In4SnGeS2 (I-4) by WC (remark: doubtful: it includes the strain energy of another functional's geometry) -> enthalpy of formation -0.2 eV/atom
CdIn2GeSb4 (I-42m) by DFT-HSE06 -> enthalpy of formation -0.1 eV/atom
Sn2Te5 (C2/m) by DFT (LDA) (remark: doubtful: it includes the strain energy of another functional's geometry) -> enthalpy of formation 0.0 eV/atom
ordered Mg0.25Cd0.75Te (Amm2) by MS-PBEl -> enthalpy of formation -0.6 eV/atom
MgSc2Zr (P4/mmm) by WC -> enthalpy of formation 0.0 eV/atom
MgZnHg4Se4Te2 (Cm) by SevenNet-l3i5 (machine-learned potential) -> enthalpy of formation -0.4 eV/atom
ZrNi2Cu (P4/mmm) by DFT-r2SCAN -> enthalpy of formation -0.2 eV/atom
In3Se2SF3 (R32) by DFT-r2SCAN -> enthalpy of formation -1.5 eV/atom